Q: What does a mean-field microkinetic model on rev-vdW-DF2 (worse than guessing on published processes) give for TiAl on Al-terminated γ-TiAl(110) (thermal ALD, dosing order: Ti(CH₃CH(CH₃)O)4, Al(CH₃)₃, H₂) (doses: 10 Pa for 2 s then 100 Pa for 10 s then 100 Pa for 10 s, with 5 s purges) (remark: this model missed its lab check; the model has no sink for the precursor's carbon, so any that stays limits growth; saturation is unsure, as dense layers rebuild the surface; no growth of TiAl, with solid TiC favoured; that may be false, as this functional puts deposition too far uphill; not yet steady)?
A: The net Al growth per cycle (100 °C) is -0.0079 atoms/nm², the net Ti growth per cycle (100 °C) is 0.00 atoms/nm², the net Al growth per cycle (300 °C) is 0.032 atoms/nm² and the net Ti growth per cycle (300 °C) is 0.00 atoms/nm².

Q: What does a mean-field microkinetic model on RPBE//rev-vdW-DF2 (worse than guessing on published processes) give for AB-type thermal ALD of NiAl (A = Ni(acac)2, B = Al(CH₃)₃) on mixed Al/Ni-terminated NiAl(110) (doses: 10 Pa for 2 s then 100 Pa for 10 s, with 5 s purges, acac: acetylacetonate) (remark: this model missed its lab check; the model has no sink for the precursor's carbon, so any that stays limits growth; no growth of NiAl, with solid C favoured; that may be false, as this functional puts deposition too far uphill)?
A: The net Al growth per cycle (200 °C) is 0.00 atoms/nm² and the net Ni growth per cycle (200 °C) is 0.00 atoms/nm².

Task: estimate the a mean-field microkinetic model on optB88-vdW//rev-vdW-DF2 (worse than guessing on published processes) result for thermal ALD of CuAl2 on Al-terminated θ-CuAl2(001) from [Cu(iPr-amd)]2, then Al(CH3CH(CH2)CH3)3 (doses: 10 Pa for 2 s then 100 Pa for 10 s, with 5 s purges, iPr-amd: N,N'-diisopropylacetamidinate) (remark: this model missed its lab check; the precursor already loosens a ligand as it lands; the model has no sink for the precursor's carbon, so any that stays limits growth; saturation is unsure, as dense layers rebuild the surface; the cycles deposit an excess of the co-reactant's metal, off the film's composition, with solid AlN favoured; the co-reactant alone keeps depositing its own metal).
Answer: net Al growth per cycle (400 °C) 1300 atoms/nm² and net Cu growth per cycle (400 °C) 0.34 atoms/nm²

Q: What does a mean-field microkinetic model on rev-vdW-DF2 (worse than guessing on published processes) give for thermal ALD of IrAl on Al/Ir-terminated IrAl(110) from IrCp(CO)2, then Al(C2H5)3 (doses: 10 Pa for 2 s then 100 Pa for 10 s, with 5 s purges) (remark: this model missed its lab check; the model has no sink for the precursor's carbon, so any that stays limits growth; no growth of IrAl, with solid C favoured; that may be false, as this functional puts deposition too far uphill)?
A: The net Al growth per cycle (400 °C) is 0.00 atoms/nm² and the net Ir growth per cycle (400 °C) is 0.00 atoms/nm².

Q: What does a mean-field microkinetic model on rev-vdW-DF2 (worse than guessing on published processes) give for thermal ALD growth of RuAl on the aluminum-terminated (100) surface of RuAl by alternating exposures to Ru(CO)₅ (first) and Al(CH₃CH(CH₂)CH₃)3 (second) (doses: 10 Pa for 2 s then 100 Pa for 10 s, with 5 s purges) (remark: this model missed its lab check; growth from the precursor alone may be false; the model has no sink for the precursor's carbon, so any that stays limits growth; unlimited, CVD-like growth from an endless supply of gas, off the film's composition, with solid C favoured; the co-reactant alone keeps depositing its own metal)?
A: The net Al growth per cycle (400 °C) is 930000 atoms/nm² and the net Ru growth per cycle (400 °C) is 0.16 atoms/nm².

Q: What does a mean-field microkinetic model on RPBE//rev-vdW-DF2 (worse than guessing on published processes) give for Al₃Ti thermal ALD (TiBr₄/purge/AlH₃(N(CH₃)₃)/purge) on Al-terminated Al₃Ti(110) (doses: 10 Pa for 2 s then 100 Pa for 10 s, with 5 s purges) (remark: this model missed its lab check; some by-products' volatility is assumed; saturation is unsure, as dense layers rebuild the surface; the cycles deposit an excess of the co-reactant's metal; the co-reactant alone keeps depositing its own metal)?
A: The net Al growth per cycle (100 °C) is 290000 atoms/nm² and the net Ti growth per cycle (100 °C) is 0.00 atoms/nm².

Q: What does a mean-field microkinetic model on r2SCAN+rVV10//rev-vdW-DF2 (worse than guessing on published processes) give for thermal ALD of Al3Sc on Al/Sc-terminated Al3Sc(111) from Sc(N(CH3)2)3, then AlCl3, then H2 (doses: 10 Pa for 2 s then 100 Pa for 10 s then 100 Pa for 10 s, with 5 s purges) (remark: this model missed its lab check; growth from the precursor alone may be false; the model has no sink for the precursor's carbon, so any that stays limits growth; saturation is unsure, as dense layers rebuild the surface; etching, with solid AlN favoured; that may be false, as this functional puts deposition too far uphill; not yet steady)?
A: The net Al growth per cycle (400 °C) is -1.6 atoms/nm² and the net Sc growth per cycle (400 °C) is -0.55 atoms/nm².

Q: What does a mean-field microkinetic model on r2SCAN+rVV10//rev-vdW-DF2 (worse than guessing on published processes) give for TaCl₅/Al(CH₃)₂Cl/H₂ thermal ALD of Al₃Ta (dosed in that order) on Al-terminated Al₃Ta(110) (doses: 10 Pa for 2 s then 100 Pa for 10 s then 100 Pa for 10 s, with 5 s purges) (remark: this model missed its lab check; saturation is unsure, as dense layers rebuild the surface; no growth of Al3Ta, with solid TaC favoured; that may be false, as this functional puts deposition too far uphill; not yet steady)?
A: The net Al growth per cycle (100 °C) is -0.0057 atoms/nm² and the net Ta growth per cycle (100 °C) is 0.00 atoms/nm².

Task: estimate the a mean-field microkinetic model on rev-vdW-DF2 (worse than guessing on published processes) result for thermal ALD of CoAl on Al/Co-terminated CoAl(110) from CoH(PF3)4, then Al(CH3)3, then H2 (doses: 10 Pa for 2 s then 100 Pa for 10 s then 100 Pa for 10 s, with 5 s purges) (remark: this model missed its lab check; growth from the precursor alone may be false; the cycles deposit an excess of the co-reactant's metal, with solid C favoured).
Answer: net Al growth per cycle (400 °C) 1.8 atoms/nm² and net Co growth per cycle (400 °C) 0.072 atoms/nm²

Task: estimate the a mean-field microkinetic model on r2SCAN+rVV10//rev-vdW-DF2 (worse than guessing on published processes) result for thermal ALD of RhAl on Al/Rh-terminated RhAl(110) from [RhCl(CO)2]2, then Al(CH3)3 (doses: 10 Pa for 2 s then 100 Pa for 10 s, with 5 s purges) (remark: this model missed its lab check; growth from the precursor alone may be false; the model has no sink for the precursor's carbon, so any that stays limits growth; saturation is unsure, as dense layers rebuild the surface; no growth of RhAl, with solid C favoured; that may be false, as this functional puts deposition too far uphill; not yet steady).
Answer: net Al growth per cycle (100 °C) 0.00 atoms/nm² and net Rh growth per cycle (100 °C) 0.10 atoms/nm²